DFT results

CaAu2GaAl (P4/nmm) by DFT-r2SCAN → number of electrons in occupied 3p states per Al atom 2.6, centroid of the occupied Al 3p PDOS (E_F = 0) -3.21 eV
Rh4HfSc2Y (R-3m, no. 166) by DFT-r2SCAN → number of electrons in occupied 4d states per Y atom 2.1, centroid of the occupied Y 4d PDOS (E_F = 0) -2.91 eV, number of electrons in occupied 3d states per Sc atom 1.7, centroid of the occupied Sc 3d PDOS (E_F = 0) -2.77 eV, number of electrons in occupied 5d states per Hf atom 2.8, centroid of the occupied Hf 5d PDOS (E_F = 0) -3.20 eV
FrCl4F (C2/m, no. 12) by r2SCAN+rVV10 → number of electrons in occupied 3p states per Cl atom 4.9, chlorine 3p band centre (filled states only, valence band top at zero) -2.04 eV, number of electrons in occupied 2p states per F atom 5.6, fluorine 2p band centre (filled states only, valence band top at zero) -1.49 eV
IrCu2O6 (Pnnm, no. 58) by DFT-r2SCAN → number of electrons in occupied 3d states per Cu atom 9.0, centroid of the occupied Cu 3d PDOS (E_F = 0) -3.13 eV, number of electrons in occupied 5d states per Ir atom 6.1, centroid of the occupied Ir 5d PDOS (E_F = 0) -4.94 eV, number of electrons in occupied 2p states per O atom 4.8, centroid of the occupied O 2p PDOS (E_F = 0) -3.74 eV
C20H12N2O2 (P-1, no. 2) by r2SCAN+rVV10 → number of electrons in occupied 2p states per C atom 2.6, carbon 2p band centre (filled states only, valence band top at zero) -5.54 eV, number of electrons in occupied 1s states per H atom 0.7, hydrogen 1s band centre (filled states only, valence band top at zero) -6.77 eV, number of electrons in occupied 2p states per O atom 4.7, oxygen 2p band centre (filled states only, valence band top at zero) -3.66 eV
RuSc3C3 (Cmcm, no. 63) by DFT-r2SCAN → number of electrons in occupied 3d states per Sc atom 1.8, number of electrons in occupied 4d states per Ru atom 6.9, centroid of the occupied Ru 4d PDOS (E_F = 0) -3.84 eV, number of electrons in occupied 2p states per C atom 3.3, centroid of the occupied C 2p PDOS (E_F = 0) -3.08 eV
OsLiF6 (R-3, no. 148) by DFT-r2SCAN → number of electrons in occupied 5d states per Os atom 4.9, osmium 5d band centre (filled states only, valence band top at zero) -4.39 eV, number of electrons in occupied 2p states per F atom 5.5, fluorine 2p band centre (filled states only, valence band top at zero) -4.05 eV
Cu3TmBa2O6 (P4/mmm, no. 123) by r2SCAN+U → number of electrons in occupied 2p states per O atom 5.2, oxygen 2p band centre (filled states only, valence band top at zero) -2.73 eV
Sn2CuSr (Cmcm, no. 63) by DFT-r2SCAN → number of electrons in occupied 3d states per Cu atom 9.8, centroid of the occupied Cu 3d PDOS (E_F = 0) -3.29 eV, number of electrons in occupied 5s states per Sn atom 1.6, centroid of the occupied Sn 5s PDOS (E_F = 0) -7.44 eV, number of electrons in occupied 5p states per Sn atom 3.2, centroid of the occupied Sn 5p PDOS (E_F = 0) -2.61 eV
YNiRhGa2 (P4/nmm) by DFT-r2SCAN → number of electrons in occupied 4d states per Y atom 1.9, centroid of the occupied Y 4d PDOS (E_F = 0) -2.66 eV, number of electrons in occupied 3d states per Ni atom 8.9, centroid of the occupied Ni 3d PDOS (E_F = 0) -1.94 eV, number of electrons in occupied 4d states per Rh atom 8.4, centroid of the occupied Rh 4d PDOS (E_F = 0) -2.53 eV
CrScSr2AsO3 (P4/nmm, no. 129) by DFT-r2SCAN → number of electrons in occupied 4p states per As atom 4.2, centroid of the occupied As 4p PDOS (E_F = 0) -2.80 eV, number of electrons in occupied 2p states per O atom 5.2, centroid of the occupied O 2p PDOS (E_F = 0) -3.53 eV
In4TiSc3 (P4/mmm, no. 123) by DFT-r2SCAN → number of electrons in occupied 3d states per Sc atom 1.9, centroid of the occupied Sc 3d PDOS (E_F = 0) -1.42 eV, number of electrons in occupied 3d states per Ti atom 2.9, centroid of the occupied Ti 3d PDOS (E_F = 0) -1.60 eV, number of electrons in occupied 5s states per In atom 1.1, centroid of the occupied In 5s PDOS (E_F = 0) -6.05 eV